{"compound": "LuZn3P3", "space_group": "Cmcm", "system": "spin-unpolarized", "method": "DFT (r2SCAN)", "volume [Å³ per atom]": 18.9}
{"compound": "ZnGe(PO4)2", "space_group": "P3221", "method": "r2SCAN+rVV10", "volume [Å³ per atom]": 12.4}
{"compound": "GaSiTe", "space_group": "R-3m", "method": "DFT (r2SCAN)", "bulk modulus [GPa]": 25}
{"compound": "CaAg2O4", "space_group": "I41/a", "method": "Boltzmann equation in r2SCAN+U", "share of the lattice thermal conductivity that is tunnelling between modes at 300 K by the Boltzmann equation in r2SCAN+U [%]": 2.66, "ratio of the best direction's lattice thermal conductivity to the worst's at 300 K by the Boltzmann equation in r2SCAN+U": 1.12, "lattice thermal conductivity in its worst direction at 300 K by the Boltzmann equation in r2SCAN+U [W/(m K)]": 10.93, "mean width of the phonons, as a share of their frequency, in r2SCAN+U at 300 K [%]": 1.1, "mean lattice thermal conductivity in r2SCAN+U at 300 K [W/(m K)]": 11.37}
{"compound": "zinc-blende GaP", "space_group": "F-43m", "method": "ensemble Monte Carlo (on r2SCAN's valleys corrected by HSE06)", "fall of the electrons' velocity between the field of its maximum and twice that field [%]": 13, "maximum drift velocity of electrons [10⁷ cm/s]": 0.97, "field at which electrons reach 90% of their maximum velocity [kV/cm]": 64, "electron mobility along the field by Monte Carlo [cm²/(V s)]": 300, "mean energy of electrons at 100 kV/cm [eV]": 0.170, "mean velocity of electrons over their first 50 nm at 100 kV/cm [10⁷ cm/s]": 1.06}
{"compound": "MgBe2Te3", "space_group": "Imm2", "method": "DFT (r2SCAN)", "electronic permittivity by r2SCAN": 6.28}
{"compound": "AuSbAs", "space_group": "P213", "method": "Eliashberg theory (on r2SCAN's linear response, with PBEsol's spin-orbit correction)", "Sommerfeld coefficient γ in r2SCAN, with any correction for spin-orbit coupling [mJ/(mol K²)]": 4.45, "superconducting temperature by anisotropic Eliashberg theory in r2SCAN, with any correction for spin-orbit coupling [K]": 0.4, "electron-phonon coupling λ in r2SCAN, with any correction for spin-orbit coupling": 0.44, "superconducting temperature by isotropic Eliashberg theory in r2SCAN, with any correction for spin-orbit coupling [K]": 0.3, "London penetration depth without defects in r2SCAN, with any correction for spin-orbit coupling [nm]": 53, "coherence length without defects in r2SCAN, with any correction for spin-orbit coupling [nm]": 1753}
{"compound": "Ba4Ag3Mn2O4Se4", "space_group": "Ibam", "method": "DFT (r2SCAN)", "bulk modulus [GPa]": 70}
{"compound": "Mn2FeGa3(001) surface", "space_group": "Cmce", "method": "DFT (r2SCAN)", "work function [eV]": 4.59}
{"compound": "half-Heusler ZrPdSn", "method": "r2SCAN+rVV10", "formation energy [eV per atom]": -0.87}
{"compound": "Na5SbO5", "space_group": "C2", "method": "DFT (r2SCAN)", "calculated band gap [eV]": 2.43}
{"compound": "Ti2W2C3", "space_group": "R-3m", "method": "DFT (r2SCAN)", "volume [Å³ per atom]": 11.0}
{"compound": "LaIr2Zn2", "space_group": "P4/mmm", "method": "DFT (r2SCAN)", "density [g/cm³]": 11.49, "energy above competing phases [meV/atom]": 40, "cohesive energy [eV/atom]": 4.78, "states at Fermi level [per eV per atom]": 0.46}
{"compound": "Ti2Se", "space_group": "Pnnm", "method": "r2SCAN+rVV10", "shear modulus [GPa]": 80, "Young's modulus [GPa]": 202}
{"compound": "wurtzite-stannite Ag2HgSnSe4", "method": "r2SCAN+rVV10", "density [g/cm³]": 6.40, "energy above competing phases [meV/atom]": 14, "cohesive energy [eV/atom]": 2.93, "states at Fermi level [per eV per atom]": 0.00, "measured": "density 6.523 g/cm³ (orthorhombic, calculated from X-ray data)"}
{"compound": "YV3O9", "space_group": "P21/m", "method": "hybrid DFT (HSE06)", "formation energy [eV per atom]": -2.66}
{"compound": "Zr5O2", "space_group": "C2/m", "method": "DFT (r2SCAN)", "net magnetic moment [μB per atom]": 0.00}
{"compound": "In2SnO5", "space_group": "Cmcm", "method": "r2SCANh", "calculated least direct gap [eV]": 2.95, "density [g/cm³]": 6.35, "energy above competing phases [meV/atom]": 58}
{"compound": "zinc blende cadmium selenide", "method": "DFT (r2SCAN)", "density [g/cm³]": 5.51, "cohesive energy [eV/atom]": 2.56, "measured": "density 5.674 g/cm³ (sphalerite); CdSe (P63mc): cohesive energy 2.46 eV per atom (Born-Haber cycle)"}
{"compound": "Sr2Hf3O8", "space_group": "P-1", "method": "hybrid DFT (HSE06)", "formation energy [eV per atom]": -3.44}
{"compound": "Tl2TcCl6", "space_group": "Fm-3m", "method": "DFT (r2SCAN)", "largest atomic moment [μB]": 2.04, "magnetisation [T]": 0.00, "lead of parallel spins over the best other order [meV per magnetic atom]": -11}
{"compound": "Ti2VO4", "space_group": "C2/m", "system": "temperature: 300", "method": "r2SCAN+U", "remark": "without scattering by spins", "lattice thermal conductivity in its best direction at 300 K by the Boltzmann equation in r2SCAN+U [W/(m K)]": 22.11, "mean lattice thermal conductivity with one isotope of each element at 300 K by the Boltzmann equation in r2SCAN+U [W/(m K)]": 19.20, "lattice thermal conductivity along a at 300 K by the Boltzmann equation in r2SCAN+U [W/(m K)]": 13.93, "lattice thermal conductivity along b at 300 K by the Boltzmann equation in r2SCAN+U [W/(m K)]": 20.89, "lattice thermal conductivity along c at 300 K by the Boltzmann equation in r2SCAN+U [W/(m K)]": 21.69}
{"compound": "2H-silver gallium oxide", "method": "AMSET without the carriers' screening of phonons (r2SCAN's bands fitted to HSE06's, with spin-orbit coupling)", "mobility of holes at 600 K by AMSET [cm²/(V s)]": 4, "peak power factor with holes at 600 K by AMSET [μW/(cm K²)]": 19.5, "Seebeck coefficient with 10¹⁹ holes per cm³ at 600 K by AMSET [μV/K]": 595, "peak figure of merit with holes at 600 K for an assumed lattice": 0.81, "mobility of holes at 600 K by AMSET along the second-best axis [cm²/(V s)]": 4, "rate at which polar phonons scatter holes in the pure crystal at 600 K [per ps]": 234.3}
{"compound": "Mg2CdSe3", "space_group": "Cmc21", "method": "Meep, on r2SCAN with the gap of HSE06", "wire grid's extinction ratio at 193 nm [dB]": 34.0, "wire grid's transmittance at 193 nm [%]": 25}